First-principles data

compound  space group  system  method  remark  result
AsS2Y3(11-20)  #164  9.8 Å thick film  HSE06  -  calculated VBM–CBM gap 0.0 eV
ordered Al0.5Ga0.5BiV2O8  #1  -  LAK  doubtful: it includes the strain energy of another functional's geometry  formation energy from the elements -2.4 eV per atom
O2RbYb  #166  S_O center, 1 out of 14  HSE06  doubtful: it includes the strain energy of another functional's geometry  substitution energy 2.2 eV
As4Pd3Sr2Ti  #115  Ba_Sr center, 25% Ba-doped  r²SCAN  -  mean density of states in a window of roughly ±0.4 eV centred on EF 0.475 states/eV per atom
Ge2Sn(001)  #74  9.0 Å film with H-terminated surfaces  HSEsol  doubtful: this k-mesh is coarse for a metal  E_vac − E_VBM 4.6 eV
Ba2InPd4Sn3  #115  -  HSE06  -  mean density of states in a window of roughly ±0.4 eV centred on EF 0.499 states/eV per atom
La4Mg3Y  #123  -  PBEsol  -  B0 36 GPa
Pt3S3Se7V2  -  two-dimensional (2D) nanosheet  r²SCAN  doubtful  E_vac − E_VBM 5.4 eV
Cs5AuAs2  R-3m  (11-20) surface, 6.1 Å film  HSE06  -  ⟨dNN⟩ 3.085 Å; film thickness t from the outermost nuclear positions 3.983 Å; shortest interatomic distance 2.498 Å
CaGa2Mg  #123  -  PBEsol  -  mean density of states in a window of roughly ±0.4 eV centred on EF 0.336 states/eV per atom
Nb3TiC2Ge2  P3m1  (11-20) surface, 7.9 Å film  HSE12s  -  vacuum work function 4.0 eV
Pd4CuAl3  P4/mmm  neutral Al vacancy (14-fold site), 32-atom cell, from the pure elements  r²SCAN  -  formation energy 2.1 eV
Mg3N8Si3Y2  #6  Vac_N[0] center (site 1 of 6), 32-site supercell, all Δμ = 0 relative to the elemental phases  HSE06  doubtful: it includes the strain energy of another functional's geometry  formation energy 2.9 eV
Bi2S2Se  Immm  As substituting for Se, 11.1% As  PBEsol+D3(BJ)  -  total spin moment per cell 1 μ_B; highest spin magnetic moment among all atomic sites 0.309 μ_B
Al2GaP3  #156  Vac_P[0] center (next to 1 Al and 3 Ga), 24-site supercell, all Δμ = 0 relative to the elemental phases  r²SCAN  doubtful  formation energy 3.8 eV
FeSbSe  P21/c  -  HSE06  -  calculated largest Eg near the Fermi energy 1.272 eV; calculated energy gap between occupied and unoccupied states 1.272 eV